Calculated properties

RPBE run on NaZnSn (P63/mmc) finished: D(E) averaged from about 0.2 eV below to about 0.2 eV above EF = 0.319 states/eV per atom
DFT-PBE run on cubic Ta (Im-3m) finished: D(E) averaged from about 0.2 eV below to about 0.2 eV above EF = 1.351 states/eV per atom, mean Fermi speed = 5.872 10⁵ m/s, GH = 65.30 GPa, E_Hill = 176.3 GPa, elastic modulus C11 = 264.8 GPa, elastic modulus C12 = 161.7 GPa; vs experimental value: shear modulus 70 GPa, Young's modulus 189 GPa (bcc), C11 263.9 GPa (bcc, single crystal), C12 154.46 GPa (cubic, single crystal, 298 K)